Within PBE, Hf₂SnZrO₈ [Cmmm, orthorhombic] (SL with (m, n) = (1, 1)) is found to have an average distance from Zr to its 6 nearest neighbors of 2.117 angstrom.
W₂Ta₂TiZr [Pmma, orthorhombic] (SL with (m, n) = (1, 1)) was studied in PBEsol, where its average distance from Zr to its 6 nearest neighbors equals 2.709 angstrom.